Computed values

| Compound | Case | Theory | Remark | Result |
|---|---|---|---|---|
| a shorted capacitor of polar (Pca21) Hf0.5Zr0.5O2 (001) between Ti-ended TiN(111) electrodes | 8 cation planes thick, ordered alloy, rock-salt TiN strained to fit the film, abrupt single-domain model, polarization counted from cubic fluorite, polarized from bottom to top, with one O vacancy in the outermost layer at the bottom interface, one per 79 Å², neutral cell | r²SCAN+rVV10 | not checked against measurements; the film became distorted at an interface | distance of the closest zirconium atom from the vacancy site in the optimised geometry 2.45 angstrom; distance of the closest hafnium atom from the vacancy site in the optimised geometry 2.32 angstrom |
| ferroelectric Pca2_1 ZrO2(001) film sandwiched between W(110) electrodes under short-circuit conditions | 8 cation planes thick, bcc W strained to fit the film, abrupt single-domain model, polarization counted from cubic fluorite, polarized from bottom to top, with one O moved from the film's outermost layer into the electrode at the top interface, one per 80 Å², neutral cell | r²SCAN+rVV10 | not checked against measurements | distance of the closest zirconium atom from the vacancy site in the optimised geometry 2.02 angstrom; distance of the closest tungsten atom from the vacancy site in the optimised geometry 2.07 angstrom; distance of the closest oxygen atom from the vacancy site in the optimised geometry 2.00 angstrom; relaxed nearest-neighbour distance from the displaced O to W 1.96 angstrom |